DFT results

Compound & Space group & System & Theory & Band gap by G0W0 from HSE06 with spin-orbit coupling [eV] & Splitting of the conduction edge between the spins by G0W0 from HSE06 with spin-orbit coupling [eV] & Margin from the conduction edge up to the lowest empty d level by G0W0 from HSE06 with spin-orbit coupling [eV] \\
\hline
ScVO3 & R-3 & start: HSE06 & spin-polarised G0W0 from HSE06 (with PBEsol+U's spin-orbit coupling added) & 3.17 & 0.84 & 0.00 \\
Mg$_{4}$VO$_{5}$ & I4/mmm, tetragonal & start: HSE06 & spin-polarised G0W0 from HSE06 (with r²SCAN+U's spin-orbit coupling added) & 3.46 & 0.00 & 1.10 \\
AlVO$_{3}$ & R3c, rhombohedral & start: HSE06 & spin-polarised G0W0 from HSE06 (with r²SCAN+U's spin-orbit coupling added) & 3.61 & 0.98 & 0.00 \\
Ti$_{2}$VO$_{4}$ & C2/m, monoclinic & start: HSE06 & spin-polarised G0W0 from HSE06 (with PBEsol+U's spin-orbit coupling added) & 2.36 & 0.00 & 0.00 \\